Simulation summary

HISS predicts that cubic Na₃P in Pm3̄m has a stiffness matrix element C44 of 2.75 GPa, an isotropic Poisson ratio (VRH) of 0.291, an isotropic aggregate VP of 4.893 km/s, a polycrystalline shear wave velocity of 2.656 km/s and a θD^el of 255.6 K.